First-principles data

When a Ta-on-Al substitution in alpha-aluminum trifluoride (R3̄c, rhombohedral) is calculated with DD-RSH-CAM, the nearest-neighbour Ta–F distance, charge state -1 is 1.91 Å, the Ta dopant offset from the lattice site at q = -1 is 0.60 Å, the nearest-neighbour Ta–F distance, charge state -2 is 2.01 Å and the Ta dopant offset from the lattice site at q = -2 is 0.60 Å.